First-principles data

According to DFT-PBEsol, cubic CsRbW4O12 (F-43m, #216) (remark: doubtful: the cell and its end members may not have kept one structure) has a CsW2O6–RbW2O6 mixing energy (Fd-3m endmembers as reference) of 0.067 meV per atom.